ordered W0.75Mo0.25Se2 [P-6m2, #187], +2.4% biaxial strain in the (0001) plane, other dimensions held | r²SCAN+rVV10 | energy relative to the unstrained cell 17.16 meV/atom | mean in-plane stress, positive in tension 5.289 GPa
ordered YSc0.5In0.5N2 [Pmm2, #25], -3.6% uniaxial strain along [001] | r²SCAN | energy relative to the unstrained cell 18.50 meV/atom | uniaxial stress, positive in tension -12.40 GPa
ordered Ga0.5Al0.5P0.75Sb0.25 [R3m, #160], +2.25% shear strain between [0001] and [1-100] | MACE-MPA-0 (machine-learned potential) | energy relative to the unstrained cell 1.181 meV/atom | shear stress 0.741 GPa
FeSi-type RuSi [P213], +3% uniaxial strain along [001], other dimensions held | rVV10 | energy relative to the unstrained cell 9.312 meV/atom | uniaxial stress, positive in tension 6.973 GPa
BaSi2 [P6/mmm, #191], -3% biaxial strain in the (11-20) plane, other dimensions held | M06-SX (remark: doubtful) | energy relative to the unstrained cell 20.96 meV/atom
Y2H2SeS3 [Pm, #6], -1.5% uniaxial strain along [010] | PET-OMat-S+D3(BJ) (machine-learned potential) | energy relative to the unstrained cell 1.073 meV/atom | uniaxial stress, positive in tension -1.094 GPa
Pb6S5 [C2/m], -1% biaxial strain in the (001) plane | HISS | energy relative to the unstrained cell 0.916 meV/atom | mean in-plane stress, positive in tension -0.530 GPa
Cs2LiAlCl6 [Fm-3m, #225], +2.25% biaxial strain in the (111) plane, other dimensions held | PET-OMAD-S+D3(BJ) (machine-learned potential) | energy relative to the unstrained cell 5.050 meV/atom | mean in-plane stress, positive in tension 1.424 GPa
rhombohedral Ca3SiO5 [R3m, #160], -0.5% uniaxial strain along [0001] | r²SCAN | energy relative to the unstrained cell 0.158 meV/atom | uniaxial stress, positive in tension -0.740 GPa
alpha-SrSiO3 [C2/c, #15], +1.6% biaxial strain in the (100) plane | rigid-ion Morse (force field) | energy relative to the unstrained cell 2.569 meV/atom | mean in-plane stress, positive in tension 1.636 GPa
rhombohedral KNbO3 [R3m], +0.8% biaxial strain in the (11-20) plane | AM05 | energy relative to the unstrained cell 1.273 meV/atom | mean in-plane stress, positive in tension 1.936 GPa
TiPd7 [I4/mmm], +1.2% biaxial strain in the (100) plane | EAM (force field) | energy relative to the unstrained cell 1.379 meV/atom | mean in-plane stress, positive in tension 1.140 GPa
InN [F-43m], -1.2% uniaxial strain along [111] | PET-MAD-S 1.6+D3(BJ) (machine-learned potential) | energy relative to the unstrained cell 1.533 meV/atom | uniaxial stress, positive in tension -2.554 GPa
SrYAl4 [F-43m, #216], -0.5% biaxial strain in the (110) plane | PET-OMAD-S (machine-learned potential) | energy relative to the unstrained cell 0.531 meV/atom | mean in-plane stress, positive in tension -0.738 GPa
BeCN2 [I-4m2, #119], +1.5% biaxial strain in the (001) plane | GGA-PBEsol | energy relative to the unstrained cell 1.966 meV/atom | mean in-plane stress, positive in tension 2.639 GPa
FrKI2 [R-3m], +3% biaxial strain in the (0001) plane, other dimensions held | r²SCAN | energy relative to the unstrained cell 6.000 meV/atom | mean in-plane stress, positive in tension 0.568 GPa
Sr2ZnTe2F2 [P-4m2, #115], +3.6% biaxial strain in the (100) plane | SevenNet-0+D3(BJ) (machine-learned potential) | energy relative to the unstrained cell 13.30 meV/atom | mean in-plane stress, positive in tension 2.511 GPa
KAlSeTe [I212121, #24], +2.4% uniaxial strain along [010] | GGA-PBEsol | energy relative to the unstrained cell 2.070 meV/atom | uniaxial stress, positive in tension 0.872 GPa
Ba2AuP [Fm-3m, #225], +1.5% biaxial strain in the (111) plane, other dimensions held | MACE-MPA-0 (machine-learned potential) | energy relative to the unstrained cell 2.817 meV/atom | mean in-plane stress, positive in tension 0.905 GPa
Ge2Si [I-4m2, #119], +3% shear strain between [001] and [110] | Tersoff (force field) | energy relative to the unstrained cell 4.177 meV/atom | shear stress 2.059 GPa
SiTe2 [Ibam, #72], +0.75% biaxial strain in the (001) plane | r²SCAN+D3(BJ) | energy relative to the unstrained cell 0.294 meV/atom | mean in-plane stress, positive in tension 0.181 GPa
monoclinic As2Te3, -4.5% uniaxial strain along [001] | rVV10 | energy relative to the unstrained cell 6.572 meV/atom | uniaxial stress, positive in tension -1.508 GPa
Ge2SiC [Pmm2, #25], +3% biaxial strain in the (001) plane, other dimensions held | r²SCAN+D3(BJ)-ATM (remark: doubtful: the k-mesh, or the interpolation on it, may be too coarse) | energy relative to the unstrained cell 21.86 meV/atom | mean in-plane stress, positive in tension 6.936 GPa
ordered Zn0.5Cd0.5S0.5Se0.5 [Cm, #8], +1% biaxial strain in the (001) plane | Stillinger-Weber (force field) | energy relative to the unstrained cell 1.819 meV/atom | mean in-plane stress, positive in tension 1.208 GPa